Calculated properties

1. tetragonal Li2Co2(SO4)3 (I-4): r2SCAN+U heat of formation -1.72 eV atom⁻¹
2. orthorhombic LuFeGa (Ama2): DFT-r2SCAN heat of formation -0.35 eV atom⁻¹